Computed values

OH/H2O-terminated GaN(0001) in a 3:1 ratio over all outermost Ga atoms, reaction O-H* + Ti(NMe2)4 → O-Ti(NMe2)3* + HNMe2 (first ligand exchange), 1.05 nm² cell
functional: rev-vdW-DF2//r2SCAN+rVV10
remark: not checked against measurements; includes a rearrangement after desorption; other bonds change too; the polar slab has an unscreened field
energy cost of desorbing the gaseous product from the surface: -0.96 eV

perovskite (SrTiO3)_8 containing 2 Sr-site Ba and 2 Ti-site Hf, one quasi-random cell, stress-free, space group Cc, pseudocubic axes a ≤ b ≤ c, single domain at 0 K and fixed strain
functional: PBEsol
remark: the same calculation in r2SCAN+rVV10 missed its lab check; the cell is polar, so this may be a frozen ferroelectric's response; omits the quantum motion that keeps real SrTiO3 non-polar
average static permittivity ⟨ε_s⟩: 69.8
static dielectric constant along a: 82.7
zero-frequency dielectric constant for E ∥ b: 82.7
static permittivity ε_c: 44.1

amorphous Ga-Zn oxide (Ga:Zn = 2:1), Ga atom (neighbours O at 1.84, 1.86 and 1.89 Å; H at 1.56 Å; nearest metal Ga at 2.78 Å; 1.56 Å from the defect) at an O vacancy holding one H (charge -1; as H on metal; the missing O was bonded to 3 Ga; nearest metals Ga at 1.2 Å, Ga at 1.8 Å, Ga at 2.8 Å, Ga at 2.9 Å and Zn at 3.5 Å)
functional: HSE06 ΔSCF on r2SCAN geometries
remark: not checked against measurements; a learned potential made the glass; metals trap two of the electrons; without the cell's charged background, about 0.2 eV higher per unit of positive charge
Ga 2p BE shift vs. mean Ga BE of the defect-free film: -0.51 eV

fifth intermediate in the aqueous cleavage of the Si-N bond of Si(OSiH3)2(NH2)-NHSiH3 (a cluster model of silicon oxynitride) by HF with H3PO4, 3 further explicit waters, etchant at 1 mol/L, its parts already together, associative path; at this point: adduct
functional: ωB97M-V/SMD//B3LYP-D4
bond order (Wiberg) of the Si–N linkage to the departing fragment: 0.47
partial charge on the central Si from IAO population analysis: 1.82 e
IAO charge on the leaving N: -0.92 e
Wiberg bond index (WBI) for the new Si-F bond: 0.51

interstitial H near the interface of HfO2 on Ge(001), 5.3 Å into the Ge from interface 2, the lower (001) face of Ge against HfO2, bonded to 2 Ge at charge +1, bonded to 1 Ge at charge -1
functional: HSE06
remark: one site in one model
net spin polarization N↑ − N↓ in charge state -1: 0.00 Bohr magnetons
length of the shortest bond formed by the H atom, with Ge, charge state -1: 1.649 Å
IAO charge on the hydrogen atom (q = -1): -0.17 e

clean Mo(110), ordered monolayer of the thiol C6HF5S (R-SH → RS* + ½ H2, R = pentafluorophenyl), 3.58 molecules per nm², 2 per cell
functional: rev-vdW-DF2
remark: this kind of calculation missed its lab check
SAM thickness (uncoated surface's top atom to molecules' top atom, H atoms excluded): 7.4 Å

amorphous In-Ga-Zn oxide (In:Ga:Zn = 3:1:2), O atom (bonded to 2 Ga and 2 Zn; 3.37 Å from the defect) at an O vacancy (charge +2; the missing O was bonded to 2 In, 1 Ga and 1 Zn; nearest metals In at 1.9 Å, Ga at 2.0 Å, In at 2.6 Å, In at 2.9 Å and Zn at 3.2 Å)
functional: r2SCAN
remark: such values missed their lab check; a learned potential made the glass; includes a lasting rearrangement of the glass
¹⁷O QCC (C_Q): -3.23 MHz
asymmetry parameter η of the electric field gradient tensor: 0.30

beta-Ga2O3 (space group C2/m), Fe on Ga's site next to Mg on Ga's site, charge 0, spin 2, on the Ga site with 6 O at a mean 2.00 Å and the Ga site with 6 O at a mean 2.00 Å, about C1 symmetry, nucleus: Ga with 6 O at 1.92 to 2.11 Å, 3.06 Å from the atom with the most spin
functional: HSE06
remark: the isotropic part lacks core polarization
⁶⁹Ga isotropic hyperfine coupling: 8.90 MHz
b(⁶⁹Ga) (axial hf term, A∥ = a + 2b): 0.89 MHz

HfC (space group Fm-3m), Co migration by the vacancy mechanism, on Hf's site, paired with a vacancy of Hf
functional: RPBE on r2SCAN geometries
m_Co at the TS: 0.89 Bohr magnetons

subsurface interstitial B beneath the ferromagnetic Ni(111) surface, 2.1 B atoms/nm², most stable site 2.15 to 4.3 Å deep
functional: r2SCAN+rVV10 on rescaled rev-vdW-DF2 geometries
remark: the same calculation in rev-vdW-DF2 missed its lab check on pure metals
absorption energy of B relative to BH3(g) − 3/2 H2(g) (negative = exothermic): -0.50 eV
E_rel with respect to B_ads: -0.10 eV

gaseous ZrI, name: zirconium monoiodide
functional: G0W0@ωB97X-D3(BJ)//ωB97X-D3(BJ)
remark: not checked against measurements; a ground state's spin is unsure
binding energy of the occupied level numbered 7 from the HOMO, degenerate sets counted once: 35.5 eV
binding energy of the occupied level numbered 8 from the HOMO, degenerate sets counted once: 37.0 eV

bulk PdCl2 (space group Pnnm), etch reaction PdCl2(s) + 2 H(Me2amd)(g) → Pd(Me2amd)2(g) + 2 HCl(g) (Me2amd = N,N'-dimethylacetamidinate)
functional: rev-vdW-DF2//r2SCAN+rVV10
remark: only r2SCAN+rVV10 has a lab check's verdict
ΔE_rxn per atom removed (overall reaction): 1.80 eV